First-principles data

At the DD-PBE0 on HSE06 geometries level, a Lu atom occupying a Hf lattice site paired with Cu at an interstitial site in m-HfO₂ (charge -1, spin 1/2, about C1 symmetry, nucleus: Hf with 7 O at 2.07 to 2.28 Å and 1 Cu at 2.69 Å, 2.69 Å from the atom with the most spin) (remark: this charge is never the stable one) shows a spin-up minus spin-down electron count in the atom's Voronoi cell of 0.099 electrons.
At the DD-PBE0 on HSE06 geometries level, S on O's site next to interstitial H in alpha-quartz SiO2 [P3221] (charge 0, spin 1/2, about C1 symmetry, nucleus: Si with 3 O at 1.60 to 1.61 Å and 1 S at 2.08 Å, 2.91 Å from the atom with the most spin) (remark: this charge is never the stable one) shows a spin-up minus spin-down electron count in the atom's Voronoi cell of 0.007 electrons.
According to DD-PBE0 on HSE06 geometries, a Pd atom occupying a Ti lattice site in rutile (TiO₂) (charge +1, spin 1/2, about C1 symmetry, nucleus: Ti with 6 O at 1.82 to 2.19 Å, 2.19 Å from the atom with the most spin) (remark: a lower, rearranged state exists) has a spin-up minus spin-down electron count in the atom's Voronoi cell of -0.016 electrons.
At the DD-PBE0 on HSE06 geometries level, a F atom occupying a N lattice site paired with a Mn atom occupying a Ga lattice site in GaN (charge +1, spin 5/2, about Cs symmetry, nucleus: Ga with 4 N at 1.92 to 1.96 Å, 3.08 Å from the atom with the most spin, mean of 2 alike) shows a spin-up minus spin-down electron count in the atom's Voronoi cell of 0.009 electrons.
According to DD-PBE0 on HSE06 geometries, H at an interstitial site paired with H at an interstitial site in cubic Y₂O₃ (charge +1, spin 1/2, about C1 symmetry, nucleus: Y with 6 O at 2.28 to 2.30 Å and 1 H at 2.44 Å, 2.44 Å from the atom with the most spin) (remark: this charge is never the stable one) has a spin-up minus spin-down electron count in the atom's Voronoi cell of -0.002 electrons.
At the r2SCAN on HSE06 geometries level, substitutional Ni in diamond (C) (charge -1, spin 3/2, about Td symmetry, nucleus: C with 4 C at 1.52 to 1.54 Å, 5.05 Å from the atom with the most spin, mean of 12 alike) shows a spin-up minus spin-down electron count in the atom's Voronoi cell of 0.005 electrons.
At the PBEsol on HSE06 geometries level, Ta on Si's site in zinc-blende SiGe [F-43m] (an ordered alloy, charge -1, spin 1, about Td symmetry, nucleus: Ge with 3 Si at 2.39 Å and 1 Ta at 2.52 Å, 2.52 Å from the atom with the most spin, mean of 4 alike) shows a spin-up minus spin-down electron count in the atom's Voronoi cell of 0.051 electrons.
According to HSE06, a Cd atom occupying a Si lattice site in 4H-SiC (4H polytype, charge -1, spin 1/2, on the hexagonal site of Si, about C1 symmetry, nucleus: Cd with 4 C at 2.13 to 2.22 Å, part of the defect, 2.22 Å from the atom with the most spin) has a spin-up minus spin-down electron count in the atom's Voronoi cell of 0.076 electrons, an atomic s spin population ρ_s (PAW sphere) of -0.009 electrons, a site-projected net spin of p character (PAW sphere) of 0.061 electrons, an integrated d spin density inside the atomic PAW sphere of 0.036 electrons and a N_f↑ − N_f↓ in the atom's PAW sphere of 0.003 electrons.
According to DD-PBE0 on HSE06 geometries, substitutional In paired with Cr at an interstitial site in Si (charge +1, spin 2, about Cs symmetry, nucleus: Si with 4 Si at 2.32 to 2.42 Å and 1 Cr at 2.52 Å, 2.52 Å from the atom with the most spin, mean of 2 alike) has a spin-up minus spin-down electron count in the atom's Voronoi cell of 0.076 electrons.
At the r2SCAN on HSE06 geometries level, an As-on-Ga antisite defect paired with a Te atom occupying an As lattice site in GaAs (charge 0, spin 1/2, about C3v symmetry, nucleus: Ga with 4 As at 2.45 to 2.46 Å, 8.11 Å from the atom with the most spin, mean of 6 alike) shows a spin-up minus spin-down electron count in the atom's Voronoi cell of 0.006 electrons.
According to PBEsol on HSE06 geometries, W on Hf's site in HfZrO4 [Pc] (polar orthorhombic phase, Hf and Zr in alternate (001) planes, charge -1, spin 3/2, about C1 symmetry, nucleus: Zr with 7 O at 2.05 to 2.29 Å, 3.42 Å from the atom with the most spin) has a spin-up minus spin-down electron count in the atom's Voronoi cell of 0.025 electrons.
At the DD-PBE0 on HSE06 geometries level, a Se atom occupying a P lattice site paired with a vacancy on the In sublattice in InP (charge -1, spin 1/2, about Cs symmetry, nucleus: P with 3 In at 2.55 Å, with the most spin) shows a spin-up minus spin-down electron count in the atom's Voronoi cell of 0.688 electrons.
According to r2SCAN on HSE06 geometries, a Mg atom occupying a Si lattice site paired with a P atom occupying a Si lattice site in beta-Si₃N₄ [#176] (charge 0, spin 1/2, about C1 symmetry, nucleus: Si with 4 N at 1.72 to 1.74 Å, 1.74 Å from the atom with the most spin, mean of 2 alike) has a spin-up minus spin-down electron count in the atom's Voronoi cell of 0.001 electrons.
At the r2SCAN on HSE06 geometries level, an Y atom occupying a La lattice site paired with an O interstitial in hexagonal La₂O₃ [#164] (charge -1, spin 1/2, about Cs symmetry, nucleus: La with 7 O at 2.35 to 2.73 Å, 3.93 Å from the atom with the most spin) (remark: this charge is never the stable one) shows a spin-up minus spin-down electron count in the atom's Voronoi cell of 0.009 electrons.
According to r2SCAN on HSE06 geometries, an Al atom occupying a Si lattice site paired with an Al atom occupying a Si lattice site in sinoite (Si₂N₂O) (charge -1, spin 1/2, about C1 symmetry, nucleus: Si with 1 O at 1.62 Å and 3 N at 1.71 to 1.73 Å, 1.73 Å from the atom with the most spin) has a spin-up minus spin-down electron count in the atom's Voronoi cell of 0.001 electrons.
According to PBEsol on HSE06 geometries, a C atom occupying an Al lattice site paired with a Hf atom occupying an Al lattice site in alpha-Al₂O₃ [#167] (charge +1, spin 1/2, about C3 symmetry, nucleus: Al with 6 O at 1.77 to 2.21 Å, 3.0 Å from the atom with the most spin, mean of 3 alike) (remark: this charge is never the stable one) has a spin-up minus spin-down electron count in the atom's Voronoi cell of 0.004 electrons.
At the r2SCAN on HSE06 geometries level, an Al atom occupying a Si lattice site paired with a P atom occupying a Si lattice site in zircon-type ZrSiO₄ (charge +1, spin 1/2, about Cs symmetry, nucleus: Al with 4 O at 1.71 to 1.81 Å, part of the defect, 1.81 Å from the atom with the most spin) shows a spin-up minus spin-down electron count in the atom's Voronoi cell of -0.008 electrons.
According to PBEsol on HSE06 geometries, a Te atom occupying a P lattice site paired with a vacancy on the Ga sublattice in GaP (charge -1, spin 1/2, about Cs symmetry, nucleus: Ga with 4 P at 2.33 to 2.39 Å, 5.88 Å from the atom with the most spin, mean of 2 alike) has a spin-up minus spin-down electron count in the atom's Voronoi cell of 0.011 electrons.
At the r2SCAN on HSE06 geometries level, a Cr atom occupying a Sn lattice site in cassiterite (SnO₂) (charge 0, spin 1, about D2h symmetry, nucleus: Sn with 6 O at 2.05 to 2.11 Å, 3.68 Å from the atom with the most spin, mean of 4 alike) shows a spin-up minus spin-down electron count in the atom's Voronoi cell of 0.003 electrons.
At the HSE06 level, a Si-on-Hf antisite defect paired with a Ti atom occupying a Hf lattice site in hafnon (HfSiO₄) (charge -1, spin 1/2, about Cs symmetry, nucleus: Hf with 8 O at 2.13 to 2.33 Å, 3.47 Å from the atom with the most spin) shows a spin-up minus spin-down electron count in the atom's Voronoi cell of 0.003 electrons and an integrated d spin density inside the atomic PAW sphere of 0.002 electrons.
According to DD-PBE0 on HSE06 geometries, a Be atom occupying an Al lattice site paired with a Mg atom occupying an Al lattice site in AlN (charge 0, spin 1, about C1 symmetry, nucleus: Al with 4 N at 1.83 to 1.89 Å, 1.89 Å from the atom with the most spin) has a spin-up minus spin-down electron count in the atom's Voronoi cell of -0.002 electrons.